{"compound": "rhombohedral GaTaC₂", "space_group": "R3m", "system": "(112̄0) surface, 3.4 Å thick film", "method": "PBEsol", "remark": "doubtful: it includes the strain energy of another functional's geometry", "surface energy [J/m^2]": 1.93}
{"compound": "aluminium nitride (AlN)", "system": "(101̄0) surface, 16.2 Å thick film", "method": "PBEsol", "surface energy [J/m^2]": 2.31}
{"compound": "SnGeSe2", "space_group": "Cmc21", "system": "(110) surface, 8.3 Å film", "method": "PBE", "surface energy [J/m^2]": 0.16}
{"compound": "L12 Fe₃Ga", "system": "(1 1 1) surface, 6.2 Å thick film", "method": "PBE", "remark": "doubtful: it includes the strain energy of another functional's geometry", "surface energy [J/m^2]": 2.07}
{"compound": "wolframite-type zinc tungsten oxide", "system": "(0 0 1) surface, 7.5 Å thick film", "method": "PET-OMat-S (machine-learned potential)", "surface energy [J/m^2]": 1.11}
{"compound": "half-Heusler LuAuSn", "system": "(1 1 0) surface, 4.6 Å thick film", "method": "PBEsol", "surface energy [J/m^2]": 1.28}
{"compound": "trigonal Al₆As₅P", "space_group": "P31m", "system": "(101̄0) surface, 18.1 Å thick film", "method": "WC", "remark": "doubtful: it includes the strain energy of another functional's geometry", "surface energy [J/m^2]": 0.78}
{"compound": "CsTaTe3", "space_group": "P63/mmc", "system": "(10-10) surface, 6.9 Å film", "method": "PET-OMat-S (machine-learned potential)", "surface energy [J/m^2]": 0.04}
{"compound": "alpha-quartz silicon(IV) oxide", "space_group": "P3₁21", "system": "(101̄0) surface, 7.2 Å thick film", "observed": "surface energy = 1.03 J/m² (quartz, single crystal, (10-10) face, fracture surface energy, may include dissipation, double cantilever beam cleavage)", "method": "MACE-MPA-0 (machine-learned potential)", "surface energy [J/m^2]": 2.28}
{"compound": "orthorhombic MgZn₃O₄", "space_group": "Amm2", "system": "(0 1 0) surface, 7.9 Å thick film", "method": "PBE+D3(BJ)", "remark": "doubtful: it includes the strain energy of another functional's geometry", "surface energy [J/m^2]": 2.81}
{"compound": "orthorhombic titanium monosilicide (TiSi)", "space_group": "Cmmm", "system": "(1 0 0) surface, 9.0 Å thick film", "method": "PBEsol", "surface energy [J/m^2]": 1.78}
{"compound": "trigonal InGaPSb", "space_group": "P3m1", "system": "(112̄0) surface, 6.3 Å thick film", "method": "PBE", "remark": "doubtful: it includes the strain energy of another functional's geometry", "surface energy [J/m^2]": 0.23}
{"compound": "trigonal Ga₃Sc₂AlN₆", "space_group": "P31m", "system": "(101̄0) surface, 9.9 Å thick film", "method": "MACE-MPA-0 (machine-learned potential)", "surface energy [J/m^2]": 1.34}
{"compound": "tetragonal NiCuAl", "space_group": "I4mm", "system": "(1 0 0) surface, 5.8 Å thick film", "method": "LDA", "remark": "doubtful: it includes the strain energy of another functional's geometry", "surface energy [J/m^2]": 2.26}
{"compound": "cubic plumbous fluoride (PbF₂)", "space_group": "Fm3̄m", "system": "(1 1 1) surface, 10.2 Å thick film", "method": "r2SCAN", "remark": "doubtful: it includes the strain energy of another functional's geometry", "surface energy [J/m^2]": 0.27}
{"compound": "B2 AlPt", "space_group": "Pm3̄m", "system": "(1 1 0) surface, 10.8 Å thick film", "method": "PBE", "remark": "doubtful: it includes the strain energy of another functional's geometry", "surface energy [J/m^2]": 1.06}
{"compound": "ErP", "space_group": "Fm-3m", "system": "(001) surface, 5.6 Å film", "method": "r2SCAN", "remark": "not the ground state", "surface energy [J/m^2]": 0.76}
{"compound": "In2AlN3", "space_group": "Imm2", "system": "(010) surface, 10.2 Å film", "method": "PET-OMat-S (machine-learned potential)", "surface energy [J/m^2]": 1.49}
{"compound": "monoclinic ZrTi₅N₆", "space_group": "C2/m", "system": "(1 0 0) surface, 19.2 Å thick film", "method": "PBEsol", "surface energy [J/m^2]": 1.77}
{"compound": "tetragonal caesium superoxide", "space_group": "I4/mmm", "system": "(1 0 0) surface, 4.5 Å thick film", "method": "SevenNet-0 (machine-learned potential)", "surface energy [J/m^2]": 0.16}
{"compound": "CuSe2", "space_group": "Pa-3", "system": "(001) surface, 9.1 Å film", "method": "PBEsol", "surface energy [J/m^2]": 0.30}
{"compound": "rhombohedral MgZr", "space_group": "R3̄m", "system": "(112̄0) surface, 10.6 Å thick film", "method": "PET-OMat-S (machine-learned potential)", "surface energy [J/m^2]": 1.24}
{"compound": "trigonal WSi₃C₄", "space_group": "P3m1", "system": "(112̄0) surface, 4.7 Å thick film", "method": "r2SCAN+SOC", "remark": "doubtful: it includes the strain energy of another functional's geometry", "surface energy [J/m^2]": 2.49}
{"compound": "corundum-type dititanium trioxide", "space_group": "R3̄c", "system": "(0001) surface, 7.0 Å thick film", "method": "r2SCAN", "remark": "doubtful: it includes the strain energy of another functional's geometry", "surface energy [J/m^2]": 1.84}
{"compound": "orthorhombic TiCrO₄", "space_group": "Pmn2₁", "system": "(1 0 0) surface, 7.3 Å thick film", "method": "r2SCAN", "remark": "doubtful: it includes the strain energy of another functional's geometry", "surface energy [J/m^2]": 1.28}
{"compound": "In2GaSb2As", "space_group": "Cm", "system": "(010) surface, 4.5 Å film", "method": "PBE", "surface energy [J/m^2]": 0.32}
{"compound": "monoclinic AlBAs₂", "space_group": "C2/m", "system": "(1 1 0) surface, 7.0 Å thick film", "method": "PBE", "surface energy [J/m^2]": 0.90}
{"compound": "epsilon-Cu₃Sn", "space_group": "Pmmn", "system": "(1 0 0) surface, 8.5 Å thick film", "method": "PET-OMAD-S (machine-learned potential)", "surface energy [J/m^2]": 1.03}
{"compound": "trigonal ZnAl₂", "space_group": "P3̄m1", "system": "(101̄0) surface, 9.7 Å thick film", "method": "PBE", "surface energy [J/m^2]": 0.97}
{"compound": "orthorhombic Ni₃Sn", "space_group": "Pmmn", "system": "(1 0 0) surface, 10.5 Å thick film", "method": "MACE-MPA-0 (machine-learned potential)", "surface energy [J/m^2]": 1.53}
{"compound": "ScAlO3 perovskite", "space_group": "Pnma", "system": "(001) surface, 5.0 Å film", "method": "MACE-MPA-0 (machine-learned potential)", "surface energy [J/m^2]": 1.52}
{"compound": "rock-salt YN", "space_group": "Fm-3m", "system": "(001) surface, 9.8 Å film", "method": "PET-OMAD-S+D3(BJ) (machine-learned potential)", "surface energy [J/m^2]": 1.65}